Calculated properties

transition-state theory on ωB97M-V//r²SCAN+rVV10 gives the reaction SnCl4(g) + H* → SnCl3* + HCl(g) (exchange with a surface group; the two bonds swap partners) at a surface Si atom on H/Si(001)-(2×1) (2.36 nm² supercell) (remark: not checked against measurements; a higher saddle may lie on the way; other bonds change too) a log10 of the rate constant in s⁻¹ from the adsorbed state at 800 °C of 7.0 and a log10 of the rate constant in s⁻¹ from the adsorbed state at 1000 °C of 7.9.
transition-state theory on HSE06-D3(BJ)//r²SCAN+rVV10 predicts that the reaction SiCl2(g) + Cl* → SiCl3* (insertion in a surface bond) at a surface Si atom on chlorine-terminated Si(001)-2×1 surface with one germanium atom just beneath the reaction site (2.36 nm² supercell) (remark: not checked against measurements) has a log10 of the rate constant in s⁻¹ from the adsorbed state at 800 °C of 10.0 and a log10 of the rate constant in s⁻¹ from the adsorbed state at 1000 °C of 10.2.
transition-state theory on rev-vdW-DF2//r²SCAN+rVV10 gives the reaction O-H* + Y(MeCp)3 → O-Y(MeCp)2* + MeCpH (first ligand exchange) on hydroxylated α-cristobalite SiO2(101) with 4.9 single silanols per nm² (1.63 nm² supercell) (remark: r2SCAN+rVV10 missed its lab check on barriers) a log10 of the rate constant in s⁻¹ from the adsorbed state at 100 °C of 7.9, a log10 of the rate constant in s⁻¹ from the adsorbed state at 200 °C of 8.9, a log10 of the rate constant in s⁻¹ from the adsorbed state at 300 °C of 9.5 and a log10 of the rate constant in s⁻¹ from the adsorbed state at 400 °C of 10.0.
transition-state theory on HSE06-D3(BJ)//r²SCAN+rVV10 with a ωB97M-V cluster correction gives the etch step (*N)2SiF2 + HF(g) → (*N)SiF3 + *NH (HF breaking the Si-N back bond; once the site has reacted with 1 HF; the site also has a dative bond to *NH2) on β-Si3N4(0001) with 6.0 F and 6.0 NH per nm² (1.50 nm² cell) (remark: r2SCAN+rVV10 missed its lab check on barriers; a lower adsorbed state, with the proton already passed, may exist) a log10 of the rate constant in s⁻¹ for reaction from the adsorbed state at 25 °C of -4.9, a log10 of the rate constant in s⁻¹ for reaction from the adsorbed state at 250 °C of 2.3 and a log10 of the rate constant in s⁻¹ for reaction from the adsorbed state at 600 °C of 6.1.
transition-state theory on ωB97M-V//r²SCAN+rVV10 predicts that the ligand transfer F* + Hacac → acac* + HF, which hands acac to a top Al atom (originally bonded to 2 O and 2 F) on fluorine-passivated α-Al2O3(0001) with 10.2 fluorine atoms per nm² (1.37 nm² supercell) (remark: r2SCAN+rVV10 missed its lab check on barriers; the starting site has a lower form) has a log10 of the rate constant (s⁻¹) from the adsorbed state at 150 °C of 4.3, a log10 of the rate constant (s⁻¹) from the adsorbed state at 250 °C of 5.8 and a log10 of the rate constant (s⁻¹) from the adsorbed state at 350 °C of 6.9.
transition-state theory on ωB97M-V//r²SCAN+rVV10 predicts that the reaction O-H* + O-ZnEt* → (O)2Zn* + C2H6 (later ligand exchange; following O-H* + ZnEt2 → O-ZnEt* + C2H6; the grafted Zn is bonded to one O and one OH of the surface) on hydroxylated monoclinic HfO2(-111), with 2.3 terminal OH and 2.3 bridging OH per nm² (1.31 nm² cell) (remark: r2SCAN+rVV10 missed its lab check on barriers) has a log₁₀ of the first-order rate constant for barrier crossing at 100 °C, in s⁻¹ of -12.4, a log₁₀ of the first-order rate constant for barrier crossing at 200 °C, in s⁻¹ of -7.2, a log₁₀ of the first-order rate constant for barrier crossing at 300 °C, in s⁻¹ of -3.7 and a log₁₀ of the first-order rate constant for barrier crossing at 400 °C, in s⁻¹ of -1.3.
transition-state theory on r²SCAN+rVV10 gives the etch step *MoO2 + *Cl → MoO2Cl(g) (the Mo is an adatom, and takes Cl from the terrace) on Mo(110) bearing 5.4 terrace Cl per nm² (1.12 nm² supercell) (remark: not checked against measurements; a lower path may exist; the products lie above the transition state) a log10 of the first-order rate constant for the step from the initial state, in s⁻¹, at 25 °C of 9.8, a log10 of the first-order rate constant for the step from the initial state, in s⁻¹, at 250 °C of 11.0 and a log10 of the first-order rate constant for the step from the initial state, in s⁻¹, at 600 °C of 11.7.
transition-state theory on HSE06-D3(BJ)//r²SCAN+rVV10 gives the reaction CH3* + H* → CH4(g) (recombinative desorption) at an adatom and the nearest rest atom (N-CH3 and Ga-H) on (0001)-oriented GaN with a surface that is 2×2 reconstructed with N adatoms and otherwise covered by adsorbed hydrogen (1.05 nm² supercell) (remark: r2SCAN+rVV10 missed its lab check on barriers; a spin crossing wasn't calculated; its electronic state is in doubt) a log₁₀ of the first-order rate constant for barrier crossing at 700 °C, in s⁻¹ of -4.4, a log₁₀ of the first-order rate constant for barrier crossing at 900 °C, in s⁻¹ of -0.9 and a log₁₀ of the first-order rate constant for barrier crossing at 1100 °C, in s⁻¹ of 1.6.